DFT results

CsInGe (space group P4/nmm)
functional: HSE06 hybrid DFT
theoretical band gap: 0.00 eV